With r²SCAN, we obtain for one added water molecule (whole or as two hydroxyls) in amorphous Ga-Zn oxide (Ga:Zn = 1:5) (at a site beside a void where it rests at charge 0 as two hydroxyls, with O bonded to Ga at 1.90 Å, Zn at 2.01 Å, Zn at 2.10 Å, and O bonded to Zn at 1.95 Å, Zn at 2.06 Å, Fermi level at the conduction band minimum, against water vapour) (remark: a learned potential made the glass; not checked against measurements, and a related check on crystals missed; without dispersion; one site in one model) a formation energy (charge 0) of -1.65 eV.
With HSE06 (partly with r²SCAN force constants) + T-matrix and Boltzmann transport, we obtain for V on C's site in 3C-SiC (F-43m) (charge +3, V relaxed off the site, like an interstitial beside a vacancy, no free-carrier scattering, 1e20 defects/cm³) (remark: the same calculation in r2SCAN missed its lab check on dopants that give free carriers; the defect's scattering is probably a little low; may not be converged in the phonon mesh) a lattice thermal conductivity at 300 K (with only the defect's force-constant change) of 190 W/(m K).